Formula, Space group, System, Method, Remark, Result
BaInTeO6, P312, -, HSE, -, DOS near E_F (about ±0.2 eV) 0.850 states/eV per atom
TiPd4, I4/m, "(001) surface, 3.8 Å film", HSE, -, DOS near E_F (about ±0.2 eV) 0.613 states/eV per atom
Zr3Ir2PdAl3, -, "slab cut parallel to the (10-10) plane, slab thickness of about 12 Å, surface indexed in the ordered cell", GGA-PBEsol, -, DOS near E_F (about ±0.2 eV) 0.688 states/eV per atom
dicobalt nitride (Co2N), Pnnm, "(100) surface plane, 6.3 Å slab", WC, "doubtful: the average over energy may be far from the value at the Fermi level itself, and can even change the other way", DOS near E_F (about ±0.2 eV) 1.190 states/eV per atom
Ti3RhPt2, P4/mmm, "(101) surface plane, 10.9 Å slab", mBEEF, -, DOS near E_F (about ±0.2 eV) 0.994 states/eV per atom
Sc3Pt2In, P4/mmm, "(101) surface plane, 12.6 Å slab", GGA-PBEsol, -, DOS near E_F (about ±0.2 eV) 0.665 states/eV per atom
NiFe, -, "(110) film, about 10 Å thick ({110} on the underlying cubic axes)", GGA-PBEsol, -, DOS near E_F (about ±0.2 eV) 1.079 states/eV per atom; spin polarization ratio near the Fermi energy -66.98 %; maximum spin magnetic moment on a single atom 2.958 μB
Ag4Cu, P4/nmm, "(110) surface plane, 8.1 Å slab", GGA-PBEsol, doubtful, DOS near E_F (about ±0.2 eV) 0.237 states/eV per atom
Ti2NbCN2, I4mm, -, BLYP, -, DOS near E_F (about ±0.2 eV) 0.331 states/eV per atom
La3Pd2CuAl3, P-62m, "(10-10) surface plane, 18.8 Å slab", HSE, -, DOS near E_F (about ±0.2 eV) 0.527 states/eV per atom
Pd2Ag7, P-31m, "(10-10) surface plane, 4.3 Å slab", HSE, doubtful, DOS near E_F (about ±0.2 eV) 0.194 states/eV per atom
Nb2PdSi2, P4/mbm, -, r²SCAN, -, DOS near E_F (about ±0.2 eV) 0.536 states/eV per atom
Fe2CuAl3, -, "slab cut parallel to the (110) plane, ~8 Å thick, outermost Cu replaced by Ag", HSE12s, -, DOS near E_F (about ±0.2 eV) 0.188 states/eV per atom; spin polarization ratio near the Fermi energy -14.14 %; maximum spin magnetic moment on a single atom 3.044 μB
Zr2NbBi, P4/mmm, -, HLE17, -, DOS near E_F (about ±0.2 eV) 0.703 states/eV per atom; average Fermi velocity 3.693 10⁵ m/s
PdAu2Sn4, C2/m, "(010) surface plane, 10.4 Å slab", HSE, -, DOS near E_F (about ±0.2 eV) 0.358 states/eV per atom
Ti2Cu3Al, Cmmm, -, GGA-PBEsol, -, DOS near E_F (about ±0.2 eV) 0.779 states/eV per atom; spin polarization ratio near the Fermi energy 7.89 %; maximum spin magnetic moment on a single atom 0.432 μB
SrTl3, Pm-3m, "(111) surface, 14.1 Å film", r2SCAN+SOC, -, DOS near E_F (about ±0.2 eV) 0.472 states/eV per atom
Ba2Ca3Ag2, C2/m, "(110) surface plane, 8.4 Å slab", r²SCAN, -, DOS near E_F (about ±0.2 eV) 0.965 states/eV per atom
MoNiB2, P2_1/m, -, r2SCAN+rVV10, -, DOS near E_F (about ±0.2 eV) 0.244 states/eV per atom
HfPd3, R-3m, "(0001) surface plane, 4.6 Å slab", TM, -, DOS near E_F (about ±0.2 eV) 0.597 states/eV per atom
Ta2WC3, I4/mmm, -, MVS, -, DOS near E_F (about ±0.2 eV) 0.361 states/eV per atom
TaNiAl2, P4/mmm, "(110) surface plane, 6.0 Å slab", r²SCAN, -, DOS near E_F (about ±0.2 eV) 0.618 states/eV per atom
IrCo3Te8, C2/m, "sheet, 2 layers", r²SCAN, -, DOS near E_F (about ±0.2 eV) 0.463 states/eV per atom
BaSrZn2Sn2, P-3m1, "(11-20) surface, 9.2 Å film", optB88-vdW, -, DOS near E_F (about ±0.2 eV) 0.224 states/eV per atom
V5Ir4Pt, P4/mmm, "(101) surface plane, 10.7 Å slab", r²SCAN, -, DOS near E_F (about ±0.2 eV) 0.875 states/eV per atom
MoNi2, I4/mmm, "(001) surface, 5.4 Å film", GGA-PBEsol, -, DOS near E_F (about ±0.2 eV) 1.028 states/eV per atom
La2Zr3Zn2, R3m, "(11-20) surface plane, 12.7 Å slab", GGA-PBEsol, -, DOS near E_F (about ±0.2 eV) 1.088 states/eV per atom
YFeAl4, Pmma, "(001) surface plane, 20.0 Å slab", r²SCAN, -, DOS near E_F (about ±0.2 eV) 0.493 states/eV per atom
BaSr4Zn, P4/mmm, -, HISS, -, DOS near E_F (about ±0.2 eV) 1.111 states/eV per atom
La3Y2Au3, Immm, -, HSE, -, DOS near E_F (about ±0.2 eV) 0.728 states/eV per atom
Sc2PAs, R-3m, -, SCAN+rVV10, -, DOS near E_F (about ±0.2 eV) 0.112 states/eV per atom
TaW2, C2/m, "(001) surface, 6.1 Å film", vdW-DF-cx, -, DOS near E_F (about ±0.2 eV) 0.804 states/eV per atom